W(110) (clean surface), tetrakis(dimethylamido)hafnium adsorbed on a full inhibitor layer of aniline (bound by aniline → C6H6N* + ½ H2; 2.0 per nm²), less one molecule per cell,, A = 1.48 nm², P = 10 Pa; transition-state theory on r2SCAN+rVV10 (remark: not checked against measurements; with estimated vibrations); log10 of the equilibrium site occupancy (fraction of sites) by the intact molecule at 250 °C, neglecting reactions 0.0
dried amorphous SiO2, with strained, exposed Si and 1.4 free OH per nm², RuO4 adsorbed, 1.45 nm² cell, gas at 10 Pa; transition-state theory on optB88-vdW//r2SCAN+rVV10 (remark: not checked against measurements; one patch of a glass that a learned potential made; the slab has a lower form); log10 of the equilibrium site occupancy (fraction of sites) by the intact molecule at 250 °C, neglecting reactions -5.7